DFT results

Task: estimate the transition-state theory on ωB97M-V//r²SCAN+rVV10 result for the reaction Ru(acac)2(CO)2 → Ru(acac)2(CO)* + CO (Ru(acac)2(CO)2 = bis(acetylacetonato)dicarbonylruthenium) at a full inhibitor layer of (dimethylamino)trimethylsilane (bound by SiMe3(NMe2) + H* → SiC3H9* + C2H7N; 2.8 per nm²) on amorphous SiO2 with 4.1 OH per nm² (1.45 nm² cell, gas at 10 Pa) (remark: not checked against measurements; a higher saddle may lie on the way; from a constrained structure, not a true saddle; one patch of a glass that a learned potential made; the slab has a lower form; with estimated vibrations).
Answer: Arrhenius activation energy of the reaction from the adsorbed state at 250 °C 2.58 eV, log10[k(250 °C)/s⁻¹] for the adsorbed precursor state reacting -13.8, log10 of the reverse rate constant in s⁻¹ at 250 °C 8.2 and log10 γ (γ = reaction probability per collision) at 250 °C -24.5